{"compound": "monoclinic B4C", "space_group": "Cm", "system": "Zn in an interstitial position (Zn_i)", "method": "HSE", "remark": "a lower state may be missing; this method missed its lab check", "highest stable charge [e]": 2, "lowest stable charge [e]": -2}
{"compound": "zinc-blende AlAs", "space_group": "F-43m", "system": "Ge on As's site", "method": "HSE", "remark": "a charge may not be stable; not checked against measurements", "highest stable charge [e]": 1}
{"compound": "argutite (GeO2)", "system": "Ru in an interstitial position (Ru_i)", "method": "r2SCAN with HSE06 band edges", "remark": "a further charge may be stable; a lower state may be missing", "highest stable charge [e]": 4, "lowest stable charge [e]": 0.00}
{"compound": "cubic SrTiO3", "space_group": "Pm-3m", "system": "F in an interstitial position (F_i)", "method": "DD-RSH-CAM", "remark": "a lower state may be missing; this method missed its lab check", "highest stable charge [e]": 1, "lowest stable charge [e]": -1}
{"compound": "diamond cubic Si", "space_group": "Fd-3m", "system": "interstitial P", "method": "DD-RSH-CAM", "remark": "a lower state may be missing; this method missed its lab check", "highest stable charge [e]": 1, "lowest stable charge [e]": -1}
{"compound": "ZnInGaO4", "space_group": "R3m", "system": "B on Zn's site", "method": "DD-RSH-CAM", "remark": "a further charge may be stable; this method missed its lab check", "highest stable charge [e]": 1, "lowest stable charge [e]": 0.00}
{"compound": "monoclinic HfO2", "space_group": "P21/c", "system": "Hf-site Ag (Ag_Hf)", "method": "r2SCAN with HSE06 band edges", "highest stable charge [e]": 1, "lowest stable charge [e]": -3}
{"compound": "2H-WSe2", "space_group": "P63/mmc", "system": "W-site Au (Au_W)", "method": "DD-RSH-CAM", "highest stable charge [e]": 1}
{"compound": "3C-SiC", "system": "Pd in an interstitial position (Pd_i)", "method": "HSE", "remark": "a lower state may be missing; a further charge may be stable; this method missed its lab check", "highest stable charge [e]": 2, "lowest stable charge [e]": 0.00}
{"compound": "beta-Si3N4", "system": "Si-site Mg (Mg_Si)", "method": "HSE", "remark": "a further charge may be stable", "highest stable charge [e]": 0.00, "lowest stable charge [e]": -2}
{"compound": "ferroelectric LiNbO3", "space_group": "R3c", "system": "Nb-site La (La_Nb)", "method": "DD-RSH-CAM", "highest stable charge [e]": 4, "lowest stable charge [e]": -2}
{"compound": "A-type La2O3", "system": "La-site Mo (Mo_La)", "method": "r2SCAN with HSE06 band edges", "highest stable charge [e]": 3}